{"compound": "NiAuSn8", "space_group": "C222, no. 21", "system": "-3% equibiaxial strain in (001)", "method": "PBEsol", "density of electronic states g(E) within roughly 0.2 eV on either side of the Fermi level [states/eV per atom]": 0.385, "average in-plane normal stress (+ tensile, − compressive) [GPa]": -4.988}
{"compound": "Lu3FeO6", "space_group": "Cmc21, no. 36", "method": "PBEsol", "formation energy [eV per atom]": -3.0}
{"compound": "NiO (nickel oxide)", "space_group": "R-3m, no. 166", "experiment": "ordered moment 1.8 μB (NaCl type, rhombohedrally distorted, for Ni); NiO (rocksalt, Fm-3m): hole mass 6 m_e", "method": "PBEsol+U", "hole effective mass (harmonic mean over directions) [mₑ]": 0.919, "maximum spin magnetic moment on a single atom [Bohr magnetons]": 1.717}
{"compound": "zinc-blende Si0.5Sn0.5", "system": "+1.5% biaxial (111) strain at constant perpendicular cell length", "method": "PBEsol", "remark": "doubtful: the gap is so narrow that the bands may be inverted", "hole effective mass (harmonic mean over directions) [mₑ]": 0.074}
{"compound": "NbRu3O8", "space_group": "C2/m, no. 12", "system": "P = 10 GPa", "method": "SCAN", "density of electronic states g(E) within roughly 0.4 eV on either side of the Fermi level [states/eV per atom]": 0.595}
{"compound": "ordered GeSb2Se0.5Te3.5", "space_group": "Pm, no. 6", "system": "strained +1.12% in shear between [010] and [001]", "method": "HSE06", "calculated minimum direct energy gap [eV]": 0.387}
{"compound": "Cd3HgS3Se", "space_group": "P4/mmm", "method": "r²SCAN", "volume per atom [Å3/atom]": 21}
{"compound": "Pb2MgSnS4", "space_group": "Pmm2, no. 25", "method": "SevenNet-0 (machine-learned potential)", "remark": "without LO-TO splitting", "ω_max(Γ) [1/cm]": 253}
{"compound": "Cr2NbVO8", "space_group": "Pmmm, no. 47", "method": "BLYP", "density of electronic states g(E) within roughly 0.4 eV on either side of the Fermi level [states/eV per atom]": 0.370, "spin polarization ratio near the Fermi energy [%]": 91.25, "maximum spin magnetic moment on a single atom [Bohr magnetons]": 2.550}
{"compound": "GeSe2 (germanium diselenide)", "space_group": "P3121, no. 152", "method": "PET-MAD-S 1.6 (machine-learned potential)", "volume per atom [Å3/atom]": 27}
{"compound": "CrFe3Te4", "space_group": "P-43m, no. 215", "system": "-3% biaxial (001) strain at constant perpendicular cell length", "method": "r²SCAN", "magnetic moment [Bohr magnetons per atom]": 1.3}
{"compound": "In2MnZnF6", "space_group": "Fm-3m, no. 225", "system": "uniaxial [110] strain of -2%", "method": "MACE-MPA-0 (machine-learned potential)", "E(ε) − E(0) [meV atom⁻¹]": 1.446, "uniaxial stress σ (positive in tension) [GPa]": -1.495}